Simulation summary

rhombohedral La$_2$Ge$_2$S (#166)
functional: r2SCAN
formation energy: -1.4 eV/atom

trigonal Al$_2$NP (#156), +1.6% biaxial strain in the (11-20) plane
functional: r2SCAN
strain along the (11-20) plane normal: -0.957 %

Ge13C (I-4m2)
functional: PBEsol
density of states N(E) averaged over approximately E$_F$ ± 0.4 eV: 0.107 states/eV per atom

orthorhombic MgSnAsP (#24)
functional: PET-OMat-S (machine-learned potential)
remark: without LO-TO splitting
maximum zone-center phonon frequency (no LO-TO splitting): 322 1/cm

orthorhombic LuHfNO$_2$ (#24)
functional: PBEsol
calculated direct band gap: 2.828 eV

trigonal InGa$_5$N$_5$Sb (#156)
functional: LDA
density of states N(E) averaged over approximately E$_F$ ± 0.4 eV: 0.129 states/eV per atom

tetragonal NiAu$_3$ (#139)
functional: HISS
density of states N(E) averaged over approximately E$_F$ ± 0.2 eV: 0.297 states/eV per atom
average Fermi velocity: 10.40 10⁵ m/s

tetragonal La$_4$Cu$_4$O$_4$SSe$_3$ (#99)
functional: PBEsol
remark: without LO-TO splitting
maximum zone-center phonon frequency (no LO-TO splitting): 527 1/cm

CaPbCl2I2 (P-1)
functional: r²SCAN+rVV10
lowest zone-center optical phonon frequency (negative if imaginary): 27.66 1/cm

LiCu3TiTe4 (P-43m), +1.5% biaxial strain in the (111) plane
functional: HSE06
lowest zone-center optical phonon frequency (negative if imaginary): 55.99 1/cm

orthorhombic CoAg$_5$ (#65)
functional: r2SCAN
remark: not the ground state
lowest zone-center optical phonon frequency (negative if imaginary): 81.51 1/cm

tetragonal Hf$_3$Zn$_2$In (#123)
functional: HSE06
remark: without LO-TO splitting
maximum zone-center phonon frequency (no LO-TO splitting): 181 1/cm

tetragonal Nb$_3$Mo$_5$ (#115)
functional: PBEsol
average volume per atom: 16 Å³/atom

tetragonal Sr$_2$LaNi (#99)
functional: LDA
formation energy: 0.0 eV/atom

trigonal SrRuTeO$_6$ (#149)
functional: LDA
remark: doubtful: it includes the strain energy of another functional's geometry
formation energy: -1.9 eV/atom

Al5P4Sb (Imm2)
functional: PBEsol
formation energy: -0.4 eV/atom